ordered Hf1.5Zr0.5N [Amm2] by PBE → length of lattice vector a 3.268 angstrom, cell length b 7.551 angstrom, lattice parameter c 7.618 angstrom, density ρ 11.57 g/cm³, mean nearest-neighbour distance 2.239 angstrom, Zr–neighbour distance averaged over the 3 closest atoms 2.278 angstrom
CsCl-type MgPd [Pm-3m], (110) surface, t_film = 9.0 Å by PBE → mean nearest-neighbour distance 2.718 angstrom, slab thickness d between the centres of the outermost atoms 6.958 angstrom, minimum interatomic distance 2.673 angstrom
chalcopyrite CdGeP2 [I-42d], (110) surface, 10.1 Å film by PBEsol → mean nearest-neighbour distance 2.361 angstrom, slab thickness d between the centres of the outermost atoms 9.064 angstrom, minimum interatomic distance 2.230 angstrom
PtSTe [P-3m1], Sb substitutional on Te, 1/8 substitution by PBE+D3(BJ) → density of electronic states g(E) within roughly 0.4 eV on either side of the Fermi level 0.420 states/eV per atom
HfZrO4 [C2/m], sheet, 1 layer by PBE+D3(BJ) → calculated E_g (direct) 4.645 eV
NiAgCu2 [I-4m2], (100) surface, t_film = 7.4 Å by r2SCAN → mean nearest-neighbour distance 2.515 angstrom, slab thickness d between the centres of the outermost atoms 5.920 angstrom, minimum interatomic distance 2.478 angstrom
Nb6CN2 [P-3m1], neutral missing C atom, cell size N_atoms = 36 by PBE → density of electronic states g(E) within roughly 0.4 eV on either side of the Fermi level 0.523 states/eV per atom
IrPtSi2 [P21/m], (010) surface, 7.1 Å film by r2SCAN → workfunction 4.93 eV